Computed values

1. BaTaNbO6 (space group Cm): DFT-PBEsol K0 91 GPa
2. Cs2HgPbS4 (space group C2, #5): PET-OMat-S (machine-learned potential) K0 18 GPa
3. A15 V3Pd (space group Pm-3n, #223): DFT-PBEsol K0 216 GPa
4. YBi3S4Se2 (space group Pm, #6): PET-OMAD-S+D3(BJ) (machine-learned potential) K0 40 GPa